We ran ωB97M-V//ωB97X-D3(BJ) on gaseous SnF(OH)3 (name: fluorotrihydroxotin) and found that its Sn 5s share of the extra electron's orbital in the relaxed anion is 33 %, its O 2p share of the extra electron's orbital in the relaxed anion is 25 %, its Sn 5p share of the extra electron's orbital in the relaxed anion is 24 %, its F 2p share of the extra electron's orbital in the relaxed anion is 9 %, its share of the extra electron's orbital in the relaxed anion that lies outside the free atoms' occupied shells is 6 % and its root-mean-square radius of the extra electron's orbital in the relaxed anion is 1.9 Å.

When gaseous SnF2(OH)2 (name: difluorodihydroxotin) is calculated with ωB97M-V//ωB97X-D3(BJ), the Sn 5s share of the extra electron's orbital in the relaxed anion is 36 %, the Sn 5p share of the extra electron's orbital in the relaxed anion is 23 %, the F 2p share of the extra electron's orbital in the relaxed anion is 19 %, the O 2p share of the extra electron's orbital in the relaxed anion is 14 %, the share of the extra electron's orbital in the relaxed anion that lies outside the free atoms' occupied shells is 6 % and the root-mean-square radius of the extra electron's orbital in the relaxed anion is 1.9 Å.